Crystal & Symmetry & Functional & Energy of mixing from FeSi and FeGe in the P213 structure [meV/atom] \\
\hline
ordered FeSi$_{0.5}$Ge$_{0.5}$ & P2$_{1}$ & MACE-MPA-0 (machine-learned potential) & 20.88 \\